Within GGA-PBEsol, a (001)-oriented monoclinic MgRuO$_4$ surface [P2/c] (5.0-Å-thick slab) is found to have a computed energy band gap of 0.00 eV.
Within WC, a (11-20)-oriented hexagonal Hf$_4$GaSnN$_2$ surface [P-6m2] (4.8-Å-thick slab) is found to have a vacuum work function of 3.13 eV.
a (010)-oriented monoclinic SrZn$_2$F$_6$ surface [C2/m] (4.0-Å-thick slab) was studied in HSE, where its average nearest-neighbor distance ⟨d$_{NN}$⟩ equals 1.996 Å, its slab thickness between the outermost nuclei equals 2.965 Å and its shortest interatomic contact equals 1.894 Å.
Tin substituting for bismuth (site 1 of 3) in monoclinic La$_6$SbBi$_5$ [C2/m] (site fraction 1/15) was studied in HSE, where its energy of substitution equals 1.34 eV.
A neutral Pt vacancy (site 1 of 4) in TiPt9Pd2 [P4/mmm] (24-atom cell) was studied in BEEF-vdW, where its DOS within ~0.4 eV of E$_F$ equals 1.104 states/eV per atom.
a (101)-oriented tetragonal W$_4$Ir$_5$Zn surface [P4/mmm] (11.0-Å-thick slab) was studied in HSE (remark: doubtful: it includes the strain energy of another functional's geometry), where its surface energy per unit area equals 3.41 J m⁻².
TaMoReSe6 [Cm] was studied in PET-OMAD-S+D3(BJ) (machine-learned potential), where its K$_0$ equals 66 GPa.
Within HSE, a neutral platinum vacancy defect in tetragonal BaPtSn$_3$ [I4mm] (relative to the pure elements, supercell of 25 atoms) (remark: doubtful: it includes the strain energy of another functional's geometry) is found to have a defect formation energy of 2.49 eV.
Within r²SCAN, a neutral iridium vacancy defect (next to 9 Ir and 3 Rh) in rhombohedral Ir$_4$Rh [R-3m] (supercell of 35 atoms) is found to have a mean radial displacement of the defect's first coordination shell (positive outward) of -0.029 Å and a maximum atomic displacement in the host lattice of 0.044 Å.
Within r²SCAN, the (100) facet of orthorhombic Cu$_2$O (red copper oxide) [Cmcm] (3.7-Å-thick slab) is found to have an E$_{vac}$ − E$_{CBM}$ of 4.10 eV. Experimentally, Cu2O (Pn-3m) has an electron affinity of 3.1 eV (approximate value).
Within HSE, a (001)-oriented tetragonal Ti$_6$C$_2$O surface [P4$_2$/mnm] (13.7-Å-thick slab) (remark: doubtful: it includes the strain energy of another functional's geometry) is found to have a surface energy per unit area of 3.36 J m⁻².
Rhenium substituting for molybdenum in triclinic V$_3$W$_3$Mo [P-1] (site fraction 1/4) was studied in GGA-PBEsol, where its energy of substitution equals -0.53 eV.